Computed values

Task: estimate the DFT (r2SCAN) result for F diffusion along the Σ5 (310)[001] symmetric tilt grain boundary in fcc Ir (remark: this method missed its lab check).
Answer: activation energy including any defect formation (along [001]) 2.35 eV, activation energy including any defect formation (along [1-30]) 1.48 eV, activation energy in the easiest direction minus the bulk's -1.46 eV and activation energy in the easiest direction minus the bulk's, plus the segregation energy -3.20 eV

Task: estimate the DFT (r2SCAN) result for H diffusion along the Rh(111)/β-Si₃N₄(0001) coincidence interface (commensurate 25:3 interface supercell, rotated 30°, Si₃N₄ strained 2%/2%) (remark: this method missed its lab check; an idealized interface).
Answer: activation energy including any defect formation (along [-101]) 0.73 eV, activation energy including any defect formation (along [1-21]) 0.73 eV, activation energy in the easiest direction minus the bulk's 0.35 eV and activation energy in the easiest direction minus the bulk's, plus the segregation energy -0.40 eV

Task: estimate the DFT-PBEsol result for C diffusion along the Σ17 (410)[001] symmetric tilt grain boundary in fcc Ag (remark: the same calculation in r2SCAN missed its lab check).
Answer: activation energy including any defect formation (along [001]) 0.37 eV, activation energy including any defect formation (along [1-40]) 1.04 eV, activation energy in the easiest direction minus the bulk's -0.57 eV and activation energy in the easiest direction minus the bulk's, plus the segregation energy -1.26 eV

Q: What does DFT (r2SCAN) give for F diffusion along the coincidence interface of Cu(111) with N-terminated WC-type TaN(0001) (commensurate 4:3 interface supercell, rotated 30°, TaN strained -0.6%/-0.6%) (remark: this method missed its lab check; an idealized interface)?
A: The activation energy including any defect formation (along [-101]) is 0.81 eV and the activation energy including any defect formation (along [1-21]) is 0.81 eV.

Task: estimate the DFT (r2SCAN) result for N diffusion along the Σ17 (530)[001] symmetric tilt grain boundary in bcc Mo (remark: this method missed its lab check).
Answer: activation energy including any defect formation (along [001]) 1.31 eV, activation energy including any defect formation (along [3-50]) 1.31 eV, activation energy in the easiest direction minus the bulk's 0.52 eV and activation energy in the easiest direction minus the bulk's, plus the segregation energy -1.43 eV

Task: estimate the RPBE result for N diffusion along the Σ9 (114)[1-10] symmetric tilt grain boundary in bcc Ta (remark: the same calculation in r2SCAN missed its lab check).
Answer: activation energy including any defect formation (along [1-10]) 1.81 eV, activation energy including any defect formation (along [22-1]) 1.81 eV, activation energy in the easiest direction minus the bulk's 0.42 eV and activation energy in the easiest direction minus the bulk's, plus the segregation energy -0.08 eV

Q: What does DFT-PBEsol give for N diffusion along the coincidence interface of Cu(111) with N-terminated TiN(111) (commensurate 4:3 interface supercell, rotated 30°, TiN strained -2.4%/-2.4%) (remark: the same calculation in r2SCAN missed its lab check; an idealized interface)?
A: The activation energy including any defect formation (along [-101]) is 1.03 eV, the activation energy including any defect formation (along [1-21]) is 1.03 eV, the activation energy in the easiest direction minus the bulk's is -0.05 eV and the activation energy in the easiest direction minus the bulk's, plus the segregation energy is -0.10 eV.

Q: What does DFT-PBEsol give for Ta diffusion along the coincidence interface of Ru(0001) with Si-terminated 3C-SiC(111) (matched at 4:3 surface cells, rotated by 30°, SiC strained by 1.4% and 1.4%) (remark: the same calculation in r2SCAN missed its lab check; an idealized interface)?
A: The activation energy including any defect formation (along [2-1-10]) is 4.88 eV, the activation energy including any defect formation (along [01-10]) is 4.88 eV, the activation energy in the easiest direction minus the bulk's is -0.48 eV and the activation energy in the easiest direction minus the bulk's, plus the segregation energy is -1.43 eV.

Q: What does DFT (r2SCAN) give for F diffusion along the coincidence interface of Rh(111) with N-terminated TiN(111) (matched at 16:13 surface cells, rotated by 13.9°, TiN strained by -0.4% and -0.4%) (remark: this method missed its lab check; an idealized interface)?
A: The activation energy including any defect formation (along [-101]) is 1.74 eV and the activation energy including any defect formation (along [1-21]) is 1.74 eV.

Task: estimate the RPBE result for hafnium diffusing through bulk rhodium (remark: the same calculation in r2SCAN missed its lab check).
Answer: activation energy including any defect formation 3.28 eV

Task: estimate the RPBE result for Cu self-diffusion along the coincidence interface of Cu(111) with O-terminated α-Al2O3(0001) (matched at 13:4 surface cells, rotated by 13.9°, Al2O3 strained by -4.2% and -4.2%) (remark: the same calculation in r2SCAN missed its lab check; an idealized interface; may depend on the cell's width; not relaxed in its magnetic state).
Answer: activation energy including any defect formation (along [-101]) 0.92 eV, activation energy including any defect formation (along [1-21]) 0.92 eV and activation energy in the easiest direction minus the bulk's -0.77 eV

Task: estimate the DFT-PBEsol result for Al diffusion along the (21-31) twin boundary in hcp Ru (remark: the same calculation in r2SCAN missed its lab check).
Answer: activation energy including any defect formation (along [-12-1-3]) 2.69 eV, activation energy including any defect formation (in the plane, perpendicular to [-12-1-3]) 3.16 eV, activation energy in the easiest direction minus the bulk's -2.35 eV and activation energy in the easiest direction minus the bulk's, plus the segregation energy -3.00 eV

Q: What does RPBE give for Co diffusion along the Σ27 (115)[1-10] symmetric tilt grain boundary in fcc Cu (remark: the same calculation in r2SCAN missed its lab check)?
A: The activation energy including any defect formation (along [1-10]) is 1.21 eV and the activation energy including any defect formation (along [55-2]) is 1.39 eV.

Task: estimate the DFT (r2SCAN) result for Si diffusion along the coincidence interface of W(110) with N-terminated TiN(111) (matched at 14:13 surface cells, rotated by 0.8°, TiN strained by 0.8% and -2.2%) (remark: this method missed its lab check; an idealized interface).
Answer: activation energy including any defect formation (along [-111]) 3.13 eV, activation energy including any defect formation (along [1-12]) 3.13 eV, activation energy in the easiest direction minus the bulk's -2.12 eV and activation energy in the easiest direction minus the bulk's, plus the segregation energy -2.56 eV

Q: What does DFT (r2SCAN) give for Sn diffusion along the coincidence interface of Cu(111) with Ru(0001) (matched at 13:12 surface cells, rotated by 16.1°, Ru strained by -2.7% and -2.7%) (remark: this method missed its lab check; an idealized interface)?
A: The activation energy including any defect formation (along [-101]) is 1.46 eV, the activation energy including any defect formation (along [1-21]) is 1.46 eV, the activation energy in the easiest direction minus the bulk's is -0.22 eV and the activation energy in the easiest direction minus the bulk's, plus the segregation energy is -0.66 eV.

Task: estimate the DFT-PBEsol result for Ti diffusion along the Σ3 (112)[1-10] symmetric tilt grain boundary in fcc Al (remark: the same calculation in r2SCAN missed its lab check).
Answer: activation energy including any defect formation (along [1-10]) 1.59 eV, activation energy including any defect formation (along [11-1]) 1.88 eV, activation energy in the easiest direction minus the bulk's -0.67 eV and activation energy in the easiest direction minus the bulk's, plus the segregation energy -0.76 eV